Task: estimate the PET-OMat-S (machine-learned potential) result for FeMn<sub>4</sub>Ni<sub>4</sub> (I4/mmm, No. 139) (remark: not the ground state).
Answer: C<sub>44</sub> 151.5 GPa, Hill-averaged Poisson ratio 0.152, polycrystalline longitudinal elastic wave velocity v<sub>l</sub> 5.300 km s⁻¹, polycrystalline transverse sound velocity 3.396 km s⁻¹ and Θ<sub>D</sub> (elastic) 504.2 K

Q: What does PET-OMat-S (machine-learned potential) give for TaPt<sub>6</sub>Ga (P4/mmm, No. 123) (remark: without LO-TO splitting)?
A: The top zone-centre optical mode is 174 cm-1.

Task: estimate the r2SCAN+SOC result for Ge5NbSiTi2 (C2).
Answer: average DOS within approximately ±0.2 eV of the Fermi level 0.315 states/eV per atom

Task: estimate the DFT-HSE06 result for Ge<sub>2</sub>Sb<sub>2</sub>Se<sub>5</sub> (Cm, No. 8) ([100] axis strained uniaxially by +1%) (remark: doubtful: the cells may differ in a second way, such as a distortion that only some of them made, so their differences needn't come from the stated change).
Answer: computed smallest valence-to-conduction band gap at the same k-point 0.315 eV

Q: What does optB88-vdW give for δ-TaN (Fm-3m) (at 7.5 GPa)?
A: The computed E<sub>g</sub> is 0.00 eV.
In experiments on TaN (NaCl type, Fm-3m) at ambient pressure, the band gap is 0 eV (a metal, no gap).

Q: What does DD-r2SCANH give for C20H14F4O4 (P-1) (at 1 GPa)?
A: The computed smallest valence-to-conduction band gap at the same k-point is 4.843 eV.

Task: estimate the DFT-r2SCAN result for NbIr<sub>2</sub>Co (P4/mmm, No. 123).
Answer: volume per atom 13.9 Å^3/atom

Q: What does revTPSS give for MnFeCo2Ni4 (Pmm2) (-1.5% biaxial strain in the (001) plane)?
A: The magnetization M is 1.49 Bohr magnetons per atom.